C16 NiZr<sub>2</sub> (space group I4/mcm, tetragonal)
functional: revPBE
bulk modulus: 114 GPa
expt.: bulk modulus 119 GPa (CuAl2 type (C16), extrapolated to 0 K)

Fe<sub>4</sub>LaSb<sub>12</sub> (space group Im-3, cubic)
functional: r²SCAN
bulk modulus: 72 GPa
expt.: bulk modulus 89 GPa (skutterudite, 298 K, 99% dense)